Computed values

TiOs on 4H-SiC(0001) by r²SCAN with HSE06 band edges (remark: this method failed its lab check) → electron barrier height 1.07 eV, hole barrier height 2.07 eV
Pm-3m NbRh3(111) on R-3m Tl2O(0001) by r²SCAN+rVV10 → shortest nearest-neighbour distance across the interface 2.65 Å, interfacial dipole energy 1.25 eV
YGa0.75In0.25O3/Sr0.5Pb0.5TiO3 on Sr0.5Pb0.5TiO3(001) by a dielectric-dependent hybrid with spin–orbit coupling → valence band offset Ev(YGa0.75In0.25O3) − Ev(Sr0.5Pb0.5TiO3) -1.233 eV, theoretical band gap of YGa0.75In0.25O3 5.713 eV, theoretical band gap of Sr0.5Pb0.5TiO3 2.560 eV
GaSb (001) covered by Nb3In by r2SCAN meta-GGA → specific interfacial energy 0.31 J/m2
Ba2ZnBi2 (010) (Ibam) on a SrO (100) (Fm-3m) substrate by r²SCAN+rVV10 with HSE06 band edges → valence band offset Ev(Ba2ZnBi2) − Ev(SrO) 3.28 eV, conduction band offset Ec(Ba2ZnBi2) − Ec(SrO) -1.46 eV
YFeO3 (110) (Pnma) on a PbSb2O6 (11-20) (P-31m) substrate by r²SCAN+rVV10 with HSE06 band edges → valence band offset Ev(YFeO3) − Ev(PbSb2O6) -0.23 eV, conduction band offset Ec(YFeO3) − Ec(PbSb2O6) 0.19 eV
P in place of Ge or Si at the interface of CoSi2(001) on Si0.5Ge0.5(001), 1.62×10¹⁴ per cm² by r2SCAN meta-GGA (remark: the contact is strongly strained; an idealized interface; this method failed its lab check) → energy change on moving the impurity from the main interface site to the Si site in the first atomic layer of CoSi2 0.00 eV, energy at the Si site in the second atomic layer of CoSi2 relative to the main interface site 0.47 eV, E_rel (Co site, CoSi2 interior, main interface site = 0) 0.62 eV, E_rel (Si site, CoSi2 interior, main interface site = 0) 0.60 eV
YAg (100) (Pm-3m)/SrHCl (001) (P4/nmm) by r²SCAN+rVV10 with HSE06 band edges (remark: this method failed a lab check: a barrier's change between two metals on one substrate) → electron barrier height 0.69 eV, hole barrier height 4.35 eV
Ta(110) on C(111) (diamond structure) by r²SCAN+rVV10 (remark: this method failed its lab check) → work of separation 3.02 J/m2, Wad (capped at 2γ_metal) 3.02 J/m2, equilibrium wetting angle θeq 87 °
LaScO3 (001) (Pnma) grown on Au (110) (Fm-3m) by r²SCAN+rVV10 (remark: this method missed its lab check) → bulk static εr of the film material along the surface normal 29.9, high-frequency relative permittivity ε∞ of the film's bulk crystal along the interface normal 4.74
GaSb (110) (F-43m) on a BeSe (110) (F-43m) substrate by r²SCAN+rVV10 with HSE06 band edges → valence band offset Ev(GaSb) − Ev(BeSe) 1.95 eV, conduction band offset Ec(GaSb) − Ec(BeSe) -0.77 eV
monolayer InSe on Bi(0001) by r²SCAN+rVV10 → unrelaxed work of separation W_sep 0.249 J/m2, sheet-to-surface distance 3.303 Å, WF of the contact 4.132 eV, sheet-induced vacuum level shift 0.201 eV
VS2/GaTe monolayer by r²SCAN+rVV10 → unrelaxed work of separation W_sep 0.275 J/m2, sheet-to-surface distance 3.442 Å, WF of the contact 5.671 eV, sheet-induced vacuum level shift -0.578 eV
InxAl1−xSb (x = 0.375)/InxGa1−xSb (x = 0.5625) interface, coherently strained to (001)-oriented InP0.25Sb0.75 by HSE06 with spin–orbit coupling → conduction band offset Ec(In0.5625Ga0.4375Sb) − Ec(In0.375Al0.625Sb) -0.718 eV, valence band offset Ev(In0.375Al0.625Sb) − Ev(In0.5625Ga0.4375Sb) -0.258 eV, theoretical band gap of In0.375Al0.625Sb 1.112 eV, theoretical band gap of In0.5625Ga0.4375Sb 0.136 eV
Pt (111) (Fm-3m) grown on In4Sn3O12 (001) (P-1) by r²SCAN+rVV10 (remark: this method failed a lab check: work of separation) → work of separation 1.48 J/m2
MoSi2 (001) (I4/mmm) grown on GdScO3 (001) (Pnma) by r²SCAN+rVV10 → shortest nearest-neighbour distance across the interface 1.69 Å, interfacial dipole energy 1.84 eV
F as an interstitial at the interface of TiGe2(010) on Ge(001), 1.24×10¹⁴ per cm² by r2SCAN meta-GGA (remark: another sort of site lies lower; the Fermi level reaches a band edge; an idealized interface; this method failed its lab check) → electron Schottky barrier height 0.35 eV, p-type Schottky barrier height 0.00 eV
crystalline HfTiN2/amorphous ZrO2 gate stack, interfacial oxygen 4.5 nm⁻² by r²SCAN with HSE06 band edges (remark: a learned potential made the glass; doubtful) → hole barrier height 3.233 eV
Mg2Si (111) (Fm-3m) on a BeO (10-10) (P63mc) substrate by r²SCAN+rVV10 with HSE06 band edges → valence band offset Ev(Mg2Si) − Ev(BeO) 5.34 eV, conduction band offset Ec(Mg2Si) − Ec(BeO) -3.72 eV
Li (110) on top of KBr (110) (rock salt type) by r²SCAN+rVV10 with HSE06 band edges → electron barrier height 0.86 eV
Hf (0001) on top of KCl (001) (rock salt type) by r²SCAN+rVV10 → separation between the metal and substrate slabs 2.97 Å
AlN (0001) covered by IrGe by r²SCAN with HSE06 band edges (remark: this method failed its lab check) → electron barrier height 2.92 eV, hole barrier height 2.69 eV
Fe3Al2Si4 (010) (Cmcm) grown on Sb2Te (0001) (P-3m1) by r²SCAN+rVV10 → work of separation 1.54 J/m2, shortest nearest-neighbour distance across the interface 2.43 Å, contact potential difference -0.37 eV
TiIr3 (100) (Pm-3m) grown on ScNiBi (100) (F-43m) by r²SCAN+rVV10 → shortest nearest-neighbour distance across the interface 2.44 Å, interfacial dipole energy 1.34 eV